First-principles data

1. alpha-Al2O3 (space group R-3c, No. 167), Zr_Al, charge -1, spin 1, about C3 symmetry, nucleus: Al with 6 O at 1.81 to 1.99 Å, 3.63 Å from the atom with the most spin, mean of 3 alike: r2SCAN on HSE06 geometries (remark: the isotropic part lacks core polarization) ²⁷Al isotropic hyperfine coupling constant 12.2 MHz, axial hyperfine coupling constant b of ²⁷Al with A∥ = a + 2b 0.61 MHz
2. amorphous In-Ga oxide (In:Ga = 3:1), O atom (neighbours Ga at 1.90 Å (which has 4 O), In at 2.24 Å (5 O), In at 2.24 Å (6 O), In at 2.30 Å (6 O)), defect-free, quenched sample 2, 1 eV broadening, energy scale calibrated to ZnO's measured peak: LAK with a full core hole on r2SCAN geometries (remark: not checked against measurements; a learned potential made the glass) σ_peak (O K-edge absorption, 1st of 2 peaks) 1.41 Mb, cross section at the 2nd of 2 maxima in the O K-edge NEXAFS 0.71 Mb
3. SiCl4 on AlN(10-10) with OH on all top Al sites and H on all top N sites, one per site, coverage 1.08 × 10¹⁴ cm⁻², molecular state: r2SCAN+rVV10 (remark: the surface is metastable, as it has a lower form; at best metastable, as a reacted form is lower in r2SCAN+rVV10) closest bonding distance of adsorbate Si to surface O 1.89 Å, shortest N-H···Cl hydrogen bond length, from surface H to acceptor Cl 2.43 Å, largest adsorption-induced change in Si-Cl bond length 0.272 Å
4. elementary step Al(C2H5)Cl* → Al(C2H5)* + Cl* at the Al/Sc-terminated (111) surface of Al3Sc: harmonic transition-state theory on r2SCAN+rVV10//rev-vdW-DF2 (remark: the same calculation in rev-vdW-DF2 missed its lab check on barriers) log10 kf(200 °C) in s⁻¹ 10.5, log10 kf(300 °C) in s⁻¹ 10.9, log10 kf(400 °C) in s⁻¹ 11.2, common logarithm of the rate constant of the back reaction in s⁻¹ per site, at 300 °C and unit coverages 10.8
5. RuSi(110) (CsCl type, Ru/Si-terminated): cyclo[CCHCHCHCHCH]* → cyclo[CCCHCHCHCH]* + H*: r2SCAN+rVV10//rev-vdW-DF2 (remark: the same calculation in rev-vdW-DF2 missed its lab check) Ea from the adsorbed reactant 1.01 eV
6. 3C-SiC (space group F-43m), interstitial H, charge -1, no free-carrier scattering, 1e20 defects/cm³: r2SCAN + T-matrix and Boltzmann transport (remark: this method missed its lab check on dopants that give free carriers; the defect's scattering is probably a little low; may not be converged in the phonon mesh) lattice thermal conductivity κL at 300 K with the defect modeled as a massless force-constant perturbation 330 W/m-K
7. lutetium nickel phosphide (LuNi4P2) (space group P4_2/mnm, No. 136), geometry optimized at the r²SCAN level: r2SCAN meta-GGA ρ₀λ product along a (constant mean free path approximation) 19.3 ×10⁻¹⁶ Ω m², resistivity–mean free path product for transport along c, constant-λ approximation 12.8 ×10⁻¹⁶ Ω m², resistivity × mean free path (constant MFP, based on direction-averaged conductivity) 16.5 ×10⁻¹⁶ Ω m²
8. amorphous phase of In-Ga-Zn-O with 3:1:2 cation stoichiometry, Zn atom (neighbours O at 1.94, 1.96, 2.03, 2.18 and 2.48 Å; nearest metal In at 3.03 Å), defect-free, melt-quenched sample 4: r2SCAN ΔSCF (remark: not checked against measurements; a learned potential made the glass) zinc 2p core-level binding energy minus its mean value in the film without defects -0.14 eV
9. non-crystalline InGaZnO4 formed by cooling at 270 kelvin per picosecond, O atom (bonded to 1 In and 2 Ga; 3.56 Å from the defect) at interstitial H (charge +1; as a hydroxyl; nearest metals Zn at 2.6 Å, Zn at 2.6 Å, Zn at 2.7 Å, In at 2.9 Å and Ga at 3.1 Å): r2SCAN meta-GGA (remark: not checked against measurements; a learned potential made the glass; without the cell's charged background, about 0.2 eV higher per unit of positive charge; with the core hole its sign may differ) initial-state O 1s core-level binding energy shift relative to the O average in the defect-free film -0.14 eV, initial-state O 1s core-level binding energy shift relative to the same atom in the defect-free structure 0.06 eV
10. monoclinic Y:HfO2 (space group P21/c) with 12.5% Y on the cation sublattice, 3.12% compensating vacancies on the O sublattice and sequential dopant filling of adjacent cation layers perpendicular to the polar phase's c axis, Hf28Y4O62 supercell, zero stress: r2SCAN+rVV10 monoclinic cell angle 98.2 deg, volume per cation 34.79 Å3
11. amorphous phase of In-Ga-Zn-O with 1:3:2 cation stoichiometry, Ga atom (bonded to 4 O; 3.02 Å from the defect) at an O vacancy (charge +2; the missing O was bonded to 1 In, 1 Ga and 2 Zn; nearest metals In at 2.4 Å, Zn at 2.5 Å, Zn at 2.8 Å, Ga at 3.0 Å and Ga at 3.3 Å): HSE06 on r2SCAN geometries (remark: such values missed their lab check; a learned potential made the glass) C_Q (e²qQ/h) of ⁷¹Ga 23.1 MHz
12. bare Si(001)-2×1, band of the P-H stretch of PH2 bonded to Si (2 modes per cell) at the reacting site after the step PH3(g) → PH2* + H* (at the two atoms of one dimer (bare Si and bare Ge)), 2.4 nm² per periodic cell: rev-vdW-DF2 (remark: not checked against measurements; the product may have lower forms) out-of-plane IR intensity per cell 3.0 km/mol
13. NiAl(110) (clean surface), Cl atom (bonded to Al, and to Al of the surface; one of 2 alike) of intact adsorbed AlCl3, coverage = 1.08/nm2: PBEsol ΔSCF on r2SCAN+rVV10 geometries (remark: its lab check passed, but had no case like this) Cl 2p3/2 core-level binding energy (CLBE, Fermi-level reference, aligned to one measured peak) 198.94 eV
14. gas-phase reaction W(NtBu)2(NMe2)2 + H2O → W(NtBu)2(NMe2)(OH) + HNMe2: ωB97M-V//PBE0-D3(BJ) (remark: not checked against measurements; the barrier from the reactants' complex may be much higher) one-step activation enthalpy at 298 K relative to the separated reactants 25.1 kJ/mol, Gibbs free energy of activation at 298 K and 1 bar (one step, relative to separated reactants) 77 kJ/mol, Gibbs free energy of activation at 500 K and 1 bar (one step, relative to separated reactants) 111 kJ/mol, Gibbs free energy of activation at 700 K and 1 bar (one step, relative to separated reactants) 146 kJ/mol
15. bare Mo(110) surface, N atom (bonded to 2 H, and to 2 Mo of the surface) of intact adsorbed NH2, coverage = 0.89/nm2: PBEsol ΔSCF on r2SCAN+rVV10 geometries N 1s core-level binding energy (CLBE, Fermi-level reference, aligned to one measured peak) 398.11 eV
16. the gas-phase dissociative ionization e⁻ + AlH3(PH3) → AlH2(PH3)⁺ + H + 2 e⁻: CCSD(T)//ωB97X-D3(BJ) (remark: not checked against measurements) thermochemical threshold Eth(0 K) 9.47 eV